Calculated properties

With B2GP-PLYP-D3(BJ)//ωB97X-D3(BJ), we obtain for the gas-phase dissociative ionization e⁻ + ZnMe(hfac) → ZnMe⁺ + hfac + 2 e⁻ (hfac: hexafluoroacetylacetonato) (remark: not checked against measurements) a thermochemical threshold energy at 0 K of 11.88 eV.
With DFT-HSE06, we obtain for Bi substituting for Zn (Bi_Zn) in zinc monoxide (net charge +1 e) an on-site force constant of Bi (softest direction) of 16.9 eV/Å², an on-site force constant of Bi (intermediate direction) of 18.6 eV/Å² and an on-site force constant of Bi (stiffest direction) of 18.6 eV/Å².
With rev-vdW-DF2, we obtain for the reaction SiOC(CH3)(CHC(CH3)(O))* → acac* + Si* on Ni/Si-terminated NiSi(010) (axes b < a < c) (acac: acetylacetonate) (remark: not checked against measurements) a reaction energy (each species adsorbed separately) of -0.51 eV.
With r²SCAN ΔSCF on r²SCAN+rVV10 geometries, we obtain for an O atom (in GaHO; bonded to H and Ga) of the adsorbed product of the step (O)2GaEt* + H2O → (O)2Ga(OH)* + C2H6 (earlier: GaEt3 binds at O-H and loses Et as C2H6, then the grafted group loses Et as C2H6 to another O-H) on hydroxylated (010) face of beta-Ga2O3 bearing 5.8 terminal and 5.8 bridging OH groups per square nanometer (surface concentration Γ = 0.73 nm⁻²) (remark: its lab check passed, but had no case like this; the product may have lower forms) a core-level O 1s binding energy (from the vacuum level of the adsorbate-free surface, calibrated to one measured line) of 536.13 eV, a core-level O 1s binding-energy shift (relative to the substrate's own line) of 0.39 eV, an initial-state part of the O 1s shift (relative to the substrate's own line) of -1.00 eV and a final-state (screening) part of the O 1s shift (relative to the substrate's own line) of 1.39 eV.
With a collision-limit estimate on r²SCAN-D4//PBE0-D3(BJ), we obtain for the gas-phase reaction Zr(NMe2)3(StBu) → Zr(NMe2)3 + StBu (remark: not checked against measurements) a log10 of an upper bound on the high-pressure rate constant in s⁻¹ (200 °C) of -20.8, a log10 of an upper bound on the high-pressure rate constant in s⁻¹ (300 °C) of -13.7 and a log10 of an upper bound on the high-pressure rate constant in s⁻¹ (400 °C) of -8.7.
Calculations on CsCl-type CaTl (space group Pm-3m) with PBEsol + Boltzmann transport with electron-phonon scattering (remark: the same calculation in r2SCAN missed its lab check) yield a phonon-limited resistivity at 295 K of 14.8 μΩ cm and an electron mean free path at 295 K, as ρλ over the phonon-limited resistivity of 7.85 nm.
Calculations on a free pair of neutral oxygen and cobalt atoms (lowest-lying state found, measured from the free-atom dissociation limit) with scalar-relativistic r²SCAN (remark: not checked against measurements) yield an interaction energy (0.125 Å apart) of 10450.5 eV, an interaction energy (0.15 Å apart) of 7559.8 eV, an interaction energy (0.2 Å apart) of 4286.3 eV, an interaction energy (0.25 Å apart) of 2648.3 eV, an interaction energy (0.3 Å apart) of 1757.2 eV and an interaction energy (0.35 Å apart) of 1225.1 eV.
With r²SCAN on r²SCAN+rVV10 geometries, we obtain for a free-standing (110) film of 8 cation layers cut from tetragonal (P42/nmc) Hf0.5Zr0.5O2 (indexed on a 3.6 × 3.6 × 5.2 Å cell, Hf and Zr in alternate planes, bare) (remark: not checked against measurements; it may have no barrier to the lower form; only metastable) a surface energy (mean of both faces) of 1.76 J/m2, an energy relative to the bulk monoclinic (P21/c) phase of 474.8 meV per cation and a magnitude of the difference between its faces' vacuum levels of 0.01 eV.
With r²SCAN-D4//ωB97X-D3(BJ), we obtain for the gas-phase ion-pair formation e⁻ + Hf(SiH3)(OMe)3 → Hf(SiH3)(OMe)2⁺ + OCH3⁻ + e⁻ (remark: not checked against measurements) a thermochemical threshold energy at 0 K of 9.90 eV.
With transition-state theory on r²SCAN+rVV10, we obtain for the reaction O-[C4H12NSi]* + MoO2Cl2 → O-MoOCl2(O[C4H12NSi])* at a full inhibitor layer of bis(dimethylamino)dimethylsilane (bound by SiMe2(NMe2)2 + H* → SiC4H12N* + C2H7N; 2.0 per nm²), less one molecule per cell, on amorphous TiO2 with 4.1 OH per nm² (1.46 nm² cell, gas at 10 Pa) (remark: not checked against measurements; one patch of a glass that a learned potential made; with estimated vibrations) a log10 of the prefactor of the reaction from the adsorbed state in s⁻¹ (400 °C) of 12.0 and a log10 of the rate constant of the reaction from the adsorbed state in s⁻¹ (400 °C) of 4.6.
Calculations on Lu3Ir3Ga8 intermetallic (space group Immm) (lattice parameters a < b < c) with DFT-r2SCAN yield a lattice constant a of 4.125 Å, a lattice constant b of 9.696 Å and a lattice constant c of 12.196 Å.
With rev-vdW-DF2, we obtain for a titanium monosilicide(111) slab (space group Pnma) (outer planes as cut: Ti/Ti/Si/Ti at depths of 0.0/0.3/0.5/0.7 Å, axes: 6.5 × 3.6 × 5.0 Å) (remark: not checked against measurements) a work function of 3.65 eV.
With RPBE-D3//r²SCAN+rVV10, we obtain for SiMe2(NMe2)2 adsorbed on bare Si0.5Ge0.5(100), with buckled dimers (p(2×2)) (not dissociated, surface concentration 0.82E14 cm-2) (remark: the same calculation in r2SCAN+rVV10 missed its lab check; one random arrangement of the alloy; at best metastable, as a reacted form is lower in r2SCAN+rVV10) an adsorption energy (negative if bound) of -1.22 eV.
With a collision-limit estimate on ωB97M(2)//PBE0-D3(BJ), we obtain for the gas-phase reaction ZnMe(Me-amd) → ZnMe + Me-amd (Me-amd: N,N'-dimethylacetamidinato) (remark: not checked against measurements) a log10 of an upper bound on the high-pressure rate constant in s⁻¹ (200 °C) of -22.5, a log10 of an upper bound on the high-pressure rate constant in s⁻¹ (300 °C) of -15.3 and a log10 of an upper bound on the high-pressure rate constant in s⁻¹ (400 °C) of -10.3.
With r²SCAN+rVV10, we obtain for Rh_3/ML-MoSe2 (ML = monolayer) (most favorable stacked or standing-up configuration) a shortest Rh-Rh distance within the cluster of 2.43 Å, a shortest distance to a surface Se atom of 2.33 Å, a net Bader charge on the cluster of 0.09 e, a net Hirshfeld spin moment on the cluster of 2.5 μB and an adhesion energy against the free cluster frozen in this shape (positive if bound) of 4.35 eV.
With B3LYP-D4/C-PCM with no outer waters, we obtain for [RuF2(OH)2(H2O)2] in water (octahedral triplet, two unpaired electrons) a O-H bond length of the most positive H of 0.973 Å, a zero-point energy of 217.3 kJ/mol and a coordination number of Ru of 6.